{"compound": "Mg at the Σ11 (113)[1-10] symmetric tilt grain boundary in fcc Ir", "system": "substituting for Ir, 2.72 solute atoms per nm²", "method": "LAK + Landauer transport", "remark": "the same calculation in r2SCAN missed its lab check on pure metals' clean boundaries; may not be converged", "specific resistance added to the clean boundary's [fΩ m²]": 0.34, "specific resistance [fΩ m²]": 0.638, "mean electron reflection probability [%]": 56.1, "Landauer conductance per area [×10¹⁵ S/m²]": 0.8794}
{"compound": "[Ru(H2O)6]³⁺ dissolved in water", "system": "doublet state, octahedral geometry", "method": "ωB97M-V/SMD//B3LYP-D4 with no outer waters", "HOMO energy [eV]": -10.667, "LUMO energy (may be a diffuse state) [eV]": -1.834, "continuum solvation energy [kJ/mol]": -1990.6, "dipole moment (about the center of mass) [D]": 0.03}
{"compound": "monoclinic HfO2", "space_group": "P21/c", "system": "interstitial Ru, charge +1, spin 1/2, about Ci symmetry, nucleus: Hf with 7 O at 2.03 to 2.28 Å, 4.72 Å from the atom with the most spin, mean of 2 alike", "method": "r2SCAN on HSE06 geometries", "remark": "hardly checked against measurements for such a metal; the isotropic part lacks core polarization", "isotropic ¹⁷⁷Hf hyperfine coupling a [MHz]": 10.1, "axial ¹⁷⁷Hf hyperfine coupling b (A∥ = a + 2b) [MHz]": 0.91}
{"compound": "fluorine atom adsorbed on the clean (110) facet of RuAl", "system": "adsorbate surface density 1.00 × 10¹⁸ m⁻²", "method": "RPBE", "shortest bond from adsorbate F to surface Al [Å]": 1.77}
{"compound": "bilayer of H-WSTe (Te-W-S from the bottom) on WSe2 in AbA BcB stacking", "system": "stacking sequence read from the bottom up, capital letters denote anions, lattice-matched by strain", "method": "optB86b-vdW", "remark": "not checked against measurements", "valence band maximum relative to the vacuum above [eV]": -5.968, "conduction band minimum relative to the vacuum above [eV]": -5.094}
{"compound": "ZrB2", "space_group": "P6/mmm", "system": "H trapped at a vacancy of B, H next to 1 B, including the vacancy's formation, H taken from H2 gas, removed B referred to the pure element", "method": "r2SCAN+rVV10 on rescaled r2SCAN geometries", "remark": "not checked against measurements", "solution energy (without zero-point energy) [eV]": 2.79, "solution energy (with zero-point energy from r2SCAN) [eV]": 2.85}
{"compound": "reaction Ru(EtCp)2* → Ru(cyclo[C(CHCH3)CHCHCHCH])(EtCp)* + H* on Ru(10-11)", "method": "rev-vdW-DF2", "C-H distance in the transition state (breaking bond) [Å]": 1.46, "magnitude of the transition state's imaginary frequency (rigid slab) [cm-1]": 778, "net Bader charge on the adsorbate in the transition state [e]": -0.29, "zero-point correction to the forward barrier [eV]": -0.16}
{"compound": "iron-doped tetragonal Hf0.5Zr0.5O2 (space group P42/nmc) with Fe on 18.8% of its cation sites and compensating vacancies on 4.69% of its O sites", "system": "stress-free, Hf13Zr13Fe6O61 SQS supercell, one configuration", "method": "DFT (r2SCAN)", "remark": "the same calculation in r2SCAN+rVV10 missed its lab check; the tetragonal cell is distorted, and is tetragonal only on average", "mean static permittivity (at fixed strain)": 29.6, "lowest principal static permittivity (at fixed strain)": 22.4, "middle principal static permittivity (at fixed strain)": 28.8, "highest principal static permittivity (at fixed strain)": 37.7}
{"compound": "the gas-phase dissociative ionization e⁻ + AlCpCl → AlCl⁺ + Cp + 2 e⁻", "method": "r2SCAN-D4//ωB97X-D3(BJ)", "remark": "not checked against measurements", "thermochemical threshold energy at 0 K [eV]": 10.80}
{"compound": "nitrogen at the Σ9 (114)[1-10] symmetric tilt grain boundary in fcc copper", "system": "one solute per 1.08 nm² of boundary area", "method": "DFT (r2SCAN)", "remark": "only its sign was checked against measurements; the fracture surfaces are metastable", "Rice-Wang change in the work of separation per solute atom (negative if embrittling) (solute left where the cleavage finds it) [eV]": -0.27, "change in the work of separation per area (solute left where the cleavage finds it) [J/m²]": -0.04}
{"compound": "amorphous InGaZnO4 of low density (5.24 g/cm³)", "system": "Ga atom (bonded to 4 O; 3.97 Å from the defect) at an O vacancy (charge 0; the missing O was bonded to 1 Ga and 3 Zn; nearest metals Ga at 1.6 Å, Zn at 1.7 Å, Zn at 2.5 Å, Zn at 2.6 Å and Zn at 3.7 Å)", "method": "LAK on r2SCAN geometries", "remark": "such values missed their lab check; a learned potential made the glass", "quadrupole coupling C_Q of ⁷¹Ga [MHz]": -12.2}
{"compound": "amorphous Si3N4 with 4.3 NH2 and 4.3 NH per nm²", "system": "reaction [C4H10N]H* + Hf(NMe2)4 → [C4H10N]Hf(NMe2)3* + HNMe2 (Hf(NMe2)4 = tetrakis(dimethylamido)hafnium) at a full inhibitor layer of butylamine (bound by BuNH2 → C4H11N*; 1.7 per nm²), 1.16 nm² cell", "method": "optB88-vdW//r2SCAN+rVV10", "remark": "not checked against measurements; an unconfirmed saddle; its edge-sharing tetrahedra may be unusually reactive; one patch of a glass that a learned potential made; other bonds change too; the slab has a lower form", "transition-state energy (relative to the separated reactants) [eV]": -0.57, "activation barrier (from the adsorbed state) [eV]": 0.83}
{"compound": "silicon (111) with a full monolayer of CH3, one on each top-layer atom", "system": "etch step (*Si)3Si(CH3) + HF(g) + HF(g) → (*Si)2SiF(CH3) + *SiH + HF(g) (HF breaking the Si-Si back bond, with a second HF as the proton's relay), lateral cell size: 1.15 nm²", "method": "RPBE//r2SCAN+rVV10", "remark": "not checked against measurements; a better way to the gas may need less", "desorption energy of the gaseous product [eV]": 0.05}
{"compound": "tantalum trialuminide (Al3Ta)", "space_group": "I4/mmm", "system": "(103) slab, outer planes as cut: Al/Al/Ta/Al at depths of 0.0/0.6/1.1/1.7 Å, axes: 3.8 × 3.8 × 8.6 Å", "method": "r2SCAN+rVV10//rev-vdW-DF2", "remark": "not checked against measurements", "work function [eV]": 4.5, "observed": "Al3Ta (phase not stated): work function 3 eV (1500 K, approximate)"}
{"compound": "perovskite SrTiO3 with 1 In for Ti and 1 interstitial H in 4 formula units", "system": "lowest arrangement found, stress-free, space group P1, pseudocubic axes a ≤ b ≤ c", "method": "PBEsol on r2SCAN+rVV10 geometries", "remark": "not checked against measurements", "mean Born effective charge of Sr along a [e]": 2.44, "mean Born effective charge of Sr along b [e]": 2.55, "mean Born effective charge of Sr along c [e]": 2.60, "mean Born effective charge of Ti along a [e]": 6.62, "mean Born effective charge of Ti along b [e]": 6.02, "mean Born effective charge of Ti along c [e]": 5.47}
{"compound": "Lu3Pt4", "space_group": "R-3", "system": "geometry optimized at the r²SCAN level", "method": "r2SCAN + Boltzmann transport with a constant mean free path", "remark": "this method missed its lab check; the mean Hall coefficient's sign depends on the scattering that is assumed; the bands' parts of the mean Hall coefficient nearly cancel, so unequal scattering could change even its sign", "ordinary weak-field Hall coefficient at 295 K (negative if electron-like) (field along a) [×10⁻¹⁰ m³/C]": 2.91, "ordinary weak-field Hall coefficient at 295 K (negative if electron-like) (field along c) [×10⁻¹⁰ m³/C]": -1.28, "ordinary weak-field Hall coefficient at 295 K (negative if electron-like) (averaged over directions) [×10⁻¹⁰ m³/C]": 1.51}
{"compound": "titanium nitride (TiN)", "space_group": "Fm-3m", "system": "(110)[1-10] shear loading, all other σ_ij = 0", "method": "DFT (r2SCAN)", "remark": "past the first instability in r2SCAN", "volume change (at 14% shear strain) [%]": 3.0, "volume change (at 17.5% shear strain) [%]": 4.6, "volume change (at 21% shear strain) [%]": 6.4, "volume change (at 24.5% shear strain) [%]": 8.3}
{"compound": "SnO2 (P42/mnm) with S on 2.08% of the O sites (1.1×10²¹ cm⁻³)", "system": "periodic array of neutral dopants, at the undoped r2SCAN lattice, site symmetry m, no spin-orbit coupling", "method": "HSE06 on r2SCAN geometries", "remark": "not checked against measurements; another form is close in energy, and other methods may prefer it", "shift on doping of the lowest level into which the valence band edge splits [eV]": -0.087, "spectral weight of the lowest level into which the valence band edge splits [%]": 83, "shift on doping of the second-lowest level into which the valence band edge splits [eV]": 0.593, "spectral weight of the second-lowest level into which the valence band edge splits [%]": 10}
{"compound": "AlN in the NaCl (B1) structure containing 16.7% magnesium and 8.33% vanadium on the metal sites", "system": "stress-free, Al36Mg8V4N48 SQS supercell, one configuration", "method": "r2SCAN+rVV10", "remark": "this method missed its lab check", "energy relative to the wurtzite phase [meV per formula unit]": 197.5}
{"compound": "Sc-doped orthorhombic Pbcn HfO2 with 6.25% of cation sites doped and charge-compensating O vacancies on 1.56% of O sites", "system": "Hf30Sc2O63 SQS supercell, one configuration, matched to the polar phase's (001) plane at -3% biaxial strain, own lowest-energy orientation", "method": "DFT (r2SCAN)", "remark": "not checked against measurements", "energy relative to the polar Pca21 film [meV per formula unit]": -23.0}
{"compound": "reaction Cu(P(CH3)3)(acac)(g) + 3/2 [AlCl3]2(g) + 7/2 H2(g) → CuAl2(s) + Al(acac)Cl2(g) + P(CH3)3(g) + 7 HCl(g)", "system": "acac: acetylacetonate", "method": "ωB97M-V with measured sublimation enthalpies and rev-vdW-DF2's formation energy of the solid", "remark": "this method missed its lab check", "reaction enthalpy at 298 K [eV]": 6.21}
{"compound": "Ge–Si bond cleavage in GeH(GeH3)2-SiH3 (a cluster model of SiGe) by HF in aqueous solution", "system": "reactants plus 3 explicit H2O, etchant conc. 1 M, direct non-adduct route", "method": "ωB97M-V/C-PCM//B3LYP-D4", "remark": "this method missed its lab check; the change with temperature is unreliable; ωB97M-V's barriers for Ge and SiGe are far above those from measured etch rates", "log10 of the Eyring rate per bond in s⁻¹ (80 °C, 1 mol/L of etchant)": -21.6}
{"compound": "C segregant at the Al-terminated Mo(110)/α-Al2O3(0001) coincidence interface", "system": "1 solute per 0.77 nm², 11:4 surface unit cell match, twist angle 7.1°, Al2O3 strain 2.4% and -3.9%", "method": "RPBE", "remark": "not checked against measurements; an idealized interface, with no sites tried inside the Al2O3; the cell's two interfaces act on each other across the thin layer", "segregation energy from an interstitial site in bulk Mo (negative if bound) (most stable site) [eV]": -1.64}
{"compound": "the gas-phase dissociative electron attachment e⁻ + NO3 → NO2 + O⁻", "system": "parent molecule: the neutral radical of the nitrato ligand", "method": "ωB97M-V//ωB97X-D3(BJ)", "remark": "not checked against measurements", "thermochemical threshold energy at 0 K [eV]": 0.59}
{"compound": "bare TiN(100) against amorphous SiO2 terminated by 4.1 OH per nm²", "system": "initial uptake of tricarbonyl(trimethylenemethane)ruthenium after the inhibitor (dimethylamino)trimethylsilane (100 Pa; a layer with a one-molecule gap in each cell wherever it stays), precursor gas at 10 Pa", "method": "transition-state theory on optB88-vdW//r2SCAN+rVV10 (no better than guessing on published processes)", "remark": "r2SCAN+rVV10 missed its lab check on sticking probabilities; first steps on ideal surfaces, not a film's selectivity; one patch of a glass that a learned potential made; the limits are for a further step that takes 1 s or no time; the reference surface relaxed to a lower form; the slab has a lower form; this approach missed its lab check on selectivity; uptake on SiO2 is rough", "lower limit of log10 of the uptake rate on TiN(100) over that on SiO2 (150 °C)": 13.9, "lower limit of log10 of the uptake rate on TiN(100) over that on SiO2 (250 °C)": 8.8, "upper limit of log10 of the uptake rate on TiN(100) over that on SiO2 (150 °C)": 15.7, "upper limit of log10 of the uptake rate on TiN(100) over that on SiO2 (250 °C)": 15.2}
{"compound": "nickel monoaluminide (NiAl)", "space_group": "Pm-3m", "system": "gallium diffusion by exchange with a vacancy, substituting for Al, as a complex with a vacant Al site", "method": "optB86b-vdW on r2SCAN geometries", "remark": "not checked against measurements; an upper bound; activation energies built on it missed their lab check", "migration barrier (in all three dimensions) [eV]": 1.80, "top of the highest hop in which the guest moves (above the lowest guest-vacancy pair) [eV]": 1.46}
{"compound": "an isolated pair of neutral Xe and Ta atoms", "system": "lowest electronic state found, positive if the Ta end is positive", "method": "scalar-relativistic r2SCAN", "dipole moment (2.6 Å apart) [D]": -1.72, "dipole moment (2.8 Å apart) [D]": -1.73, "dipole moment (3 Å apart) [D]": -2.48, "dipole moment (3.25 Å apart) [D]": -1.95, "dipole moment (3.5 Å apart) [D]": -1.42}
{"compound": "isolated neutral N–Mn atom pair", "system": "lowest electronic state found, unrestricted calculation", "method": "scalar-relativistic r2SCAN", "net number of unpaired spins (0.4 Å apart)": 0.00, "net number of unpaired spins (0.45 Å apart)": 0.00, "net number of unpaired spins (0.5 Å apart)": 2, "net number of unpaired spins (0.6 Å apart)": 2, "net number of unpaired spins (0.7 Å apart)": 2, "net number of unpaired spins (0.8 Å apart)": 2}
{"compound": "CoCp(CO)2 adsorbed on amorphous Al2O3 with 7.2 OH per nm²", "system": "non-dissociative adsorption, θ = 0.90 nm⁻²", "method": "r2SCAN+rVV10", "remark": "one small patch, and a learned potential made the glass; the surface is metastable, as it has a lower form", "deformation energy of the surface [eV]": 0.16, "deformation energy of the adsorbate [eV]": 0.02, "interaction energy of the deformed adsorbate and surface [eV]": -1.08, "nonlocal dispersion term of the adsorption energy [eV]": -0.42}
{"compound": "Ge(100)-(2×1), with one Cl on each dimer atom", "system": "surface Ge atom (bonded to Cl and 3 Ge; 2.0 Å below the surface's top heavy atom; one of 8 alike)", "method": "PBEsol ΔSCF on r2SCAN+rVV10 geometries", "remark": "a 3p hole stands in for the 3d one", "core-level Ge 3d5/2 binding energy (from the vacuum level, calibrated to one measured line) [eV]": 35.68, "core-level Ge 3d5/2 binding-energy shift (relative to the substrate's own line) [eV]": 0.48}
{"compound": "gaseous SiMe(OMe)2", "system": "name: dimethoxo(methyl)silicon", "method": "ωB97M-V//ωB97X-D3(BJ)", "Si 3p share of the orbital emptied by vertical ionization [%]": 42, "Si 3s share of the orbital emptied by vertical ionization [%]": 20, "O 2p share of the orbital emptied by vertical ionization [%]": 19, "C 2p share of the orbital emptied by vertical ionization [%]": 6, "H 1s share of the orbital emptied by vertical ionization [%]": 5, "share of the orbital emptied by vertical ionization that lies outside the free atoms' occupied shells [%]": 6}
{"compound": "Si-doped layered hexagonal Al0.75Sc0.25N with charge-compensating cation vacancies (Si on 12.5%, vacancies on 4.17% of cation sites), layers held flat", "system": "stress-free, Al28Sc12Si6N48 SQS supercell, one configuration", "method": "HSE06 on r2SCAN+rVV10 geometries", "remark": "this method missed its lab check", "computed band gap (counting any defect levels) [eV]": 3.4}